DFT results

Task: estimate the r²SCAN result for monoclinic Ta2Nb7 (C2/m, No. 12).
Answer: shear modulus of elasticity 36.8 GPa, Young modulus 103 GPa, Poisson's ratio (μ) 0.40, density 10.4 g/cm^3, K 181 GPa and universal anisotropy index A^U 0.77

Q: What does r²SCAN give for CaFe5As3 (P21/m)?
A: The shear modulus of elasticity is 56.0 GPa, the Young modulus is 142 GPa, the Poisson's ratio (μ) is 0.27, the density is 6.62 g/cm^3, the K is 104 GPa and the universal anisotropy index A^U is 0.32.

Q: What does r²SCAN give for cubic AgAuSb (F-43m, No. 216)?
A: The shear modulus of elasticity is 9.4 GPa, the Young modulus is 27.4 GPa, the Poisson's ratio (μ) is 0.45, the density is 10.4 g/cm^3, the K is 88.8 GPa and the universal anisotropy index A^U is 0.87.

Task: estimate the r²SCAN result for triclinic Na2CaP2O7 (P-1, No. 2).
Answer: shear modulus of elasticity 27.8 GPa, Young modulus 70.3 GPa, Poisson's ratio (μ) 0.27, density 2.74 g/cm^3, K 49.3 GPa and universal anisotropy index A^U 1.0